formula  space group  case  theory  remark  formation energy [eV per atom]  measured
CrB  P63/mmc  -  RPA@PBEsol  doubtful: it includes the strain energy of another functional's geometry  0.09  CrB (Cmcm): formation enthalpy -75.3 kJ/mol (298.15 K)
Cu3Mg3P4  P-43m  -  MACE-MPA-0 (machine-learned potential)  -  -0.24  -
WMoB  P4/mbm  -  DFT (PBEsol)  -  -0.34  -
AgScSe2  P-42_1m  -  r2SCAN meta-GGA  -  -1.25  -
MgP4O8  P-1  -  MACE-MPA-0 (machine-learned potential)  -  -1.62  -
Cu2Mg2Sr  I4/mmm  -  DFT (PBEsol)  -  -0.04  -
Ni8Cd  I4/mmm  -  DFT-LDA  doubtful: it includes the strain energy of another functional's geometry  0.09  -
Pt2Ni4Fe6Mn3  P-1  -  DFT (PBEsol)  doubtful  -0.01  -
Ga4InPAs4  R3m  -  DFT (PBEsol)  -  -0.28  -
Mg2NbZr3C2  P3m1  -  N12  -  -0.44  -
Pb5Ge3O8  I4mm  -  DFT-LDA  doubtful: it includes the strain energy of another functional's geometry  -1.31  -
Al3PtNb2  R-3m  -  MACE-MPA-0 (machine-learned potential)  -  -0.66  -
Ti2CeB2  I4/mmm  -  RPA@r²SCAN  -  -0.31  -
PbCd3Se2Te2  Fmm2  -  DFT (PBEsol)  -  -0.38  -
ZnCu3Au4  I4/mmm  -  r2SCAN meta-GGA  -  -0.10  -
SnCd2GeAs4  I-42m  -  DFT-LDA  doubtful: it includes the strain energy of another functional's geometry  -0.02  -
HfCa2Se4  P2_1/m  -  DFT (PBEsol)  -  -1.54  -
Ni2PtCoSi4  Amm2  ordered Amm2 structure with 50% unlike-atom pairs  DFT (PBEsol)  doubtful: it relaxed to a cell whose proportions differ from the given one's by over 8%  -0.43  -
Al7Cu6Ni  P2/m  -  r²SCAN+rVV10  -  -0.26  -
Pd2PtCuCo2Si6  Pm  -  DFT (PBEsol)  doubtful: the cells may differ in a second way, such as a distortion that only some of them made, so their differences needn't come from the stated change  -0.37  -
Cs2ZrBr5Cl  I4mm  -  DFT (PBEsol)  -  -1.89  -
Pb3SeO6  R-3  -  HSE06 hybrid DFT  -  -0.86  -
Co2NiAl4  R-3m  -  DFT-LDA  -  -0.60  -
Na6PNbS8  P-4m2  -  r2SCAN meta-GGA  -  -1.15  -
In3AgZr4  P4/mmm  -  DFT (PBEsol)  -  -0.32  -
SrLi2Pd  Cmcm  -  SOGGA  -  -0.23  -
MgSnB4  P6/mmm  -  r2SCAN meta-GGA  -  0.26  -
SnSc6GeS4  C2/m  -  SevenNet-l3i5 (machine-learned potential)  -  -1.52  -
La3Mg4Lu  P4/mmm  -  rMS-RPBEl  doubtful: it includes the strain energy of another functional's geometry  -0.08  -
SrCsP  P4/nmm  -  HSE06 hybrid DFT  -  -0.79  -
BiAuNa2  Cmcm  -  WC  -  -0.34  -
Ac2MnO4  I4/mmm  -  DFT (PBEsol)  -  -2.81  -